{"formula": "K2TaNbO6 (potassium tantalum niobium oxide)", "sg": "P4/mmm", "case": "+2% biaxial strain in the (001) plane, other dimensions held", "xc": "PBEsol", "strain energy E_s [meV per atom]": 14.38, "avg. in-plane stress (+ = tension) [GPa]": 9.035}
{"formula": "K3Mn2NiO6", "sg": "P-1", "xc": "PBE+U", "maximum local spin moment [μ_B]": 3.820}
{"formula": "Sr3AsSb", "sg": "Pm-3m", "case": "at 1 GPa", "xc": "revTPSS", "cell volume per atom [Å³ per atom]": 38.3}
{"formula": "Ga2AlAs3 (gallium aluminum arsenide)", "sg": "P3m1", "xc": "HSE06", "calculated E_g^dir [eV]": 1.612}
{"formula": "CdGeO2Br2", "sg": "Pmm2", "case": "at 3 GPa", "xc": "PBE+D3(BJ)", "remark": "doubtful: the gap is so narrow that the bands may be crossed or inverted", "calculated E_g^dir [eV]": 0.268}
{"formula": "Au2GaAlS4", "sg": "I-4", "case": "at 3 GPa", "xc": "HSE06@PBE", "calculated E_g^dir [eV]": 1.337}
{"formula": "sphalerite (zinc sulphide)", "case": "+2.4% biaxial strain in the (001) plane", "xc": "Stillinger-Weber (force field)", "strain energy E_s [meV per atom]": 5.820, "avg. in-plane stress (+ = tension) [GPa]": 2.024}
{"formula": "InAl2N3 (indium aluminum nitride)", "sg": "Cc", "case": "-0.75% biaxial strain in the (001) plane", "xc": "PBEsol", "calculated E_gap [eV]": 2.11}
{"formula": "NaGaSi2O6", "sg": "C2/c", "case": "+1.5% uniaxial strain along [010]", "xc": "PET-OMat-S+D3(BJ) (machine-learned potential)", "strain energy E_s [meV per atom]": 1.179, "σ_uniaxial (tensile > 0) [GPa]": 2.365}
{"formula": "CdGeNAs", "sg": "P3m1", "xc": "r2SCAN", "cell volume per atom [Å³ per atom]": 19.4}
{"formula": "Mg2STe", "sg": "P3m1", "xc": "HSEsol", "calculated E_gap [eV]": 2.35}
{"formula": "Co2OF2", "sg": "C2/m", "xc": "r2SCAN", "magnetic moment per atom [μB per atom]": 1.20}
{"formula": "SnZnTe2 (tin zinc telluride)", "sg": "R-3m", "case": "at 3 GPa", "xc": "MACE-MPA-0 (machine-learned potential)", "cell volume per atom [Å³ per atom]": 26.4}
{"formula": "InAlO3 (indium aluminum oxide)", "sg": "R-3c", "xc": "PBE", "ΔE_f [eV per atom]": -2.20}
{"formula": "Mg2Br3I", "sg": "P-6m2", "xc": "TPSS", "harmonic mean of the directional hole effective masses [m₀]": 1.881}
{"formula": "ZnScAlO4 (zinc scandium aluminum oxide)", "sg": "R3m", "case": "at 4 GPa", "xc": "MACE-MPA-0+D3(BJ) (machine-learned potential)", "cell volume per atom [Å³ per atom]": 10.7}